Calculated properties

monoclinic Fe7Ga3 (space group C2/m, no. 12), (100) surface plane, 12.7 Å thick by HSE06 hybrid DFT (remark: doubtful: it includes the strain energy of another functional's geometry) → surface energy σ 1.72 J/m²
monoclinic B4Co4Fe3Ni (space group Cm, no. 8), Ru-on-Fe substitution (next to 4 B, 5 Co, 3 Fe and 3 Ni), sublattice concentration 1/9 by HSE06 hybrid DFT (remark: doubtful: the cell isn't fully relaxed) → electronic DOS in a window of about ±0.4 eV centered on the Fermi energy 0.231 states/eV per atom, spin polarization around the Fermi energy -3.83 %, total spin magnetic moment of the cell 46.02 μ_B, maximum site-projected spin moment 3.237 μ_B
monoclinic CrNi3Pt (space group C2/m, no. 12) by MACE-MPA-0 (machine-learned potential) → Voigt–Reuss–Hill shear modulus 92.80 GPa, polycrystalline Young's modulus (Hill) 241.9 GPa, Poisson's ratio (Voigt–Reuss–Hill average) 0.303, longitudinal sound speed in the polycrystalline material 5.313 km/s, polycrystalline shear wave velocity 2.823 km/s, θD from elastic constants 409.4 K
orthorhombic CdKRbS4Si (space group I222, no. 23) by HSE06 hybrid DFT → theoretical energy gap 4.02 eV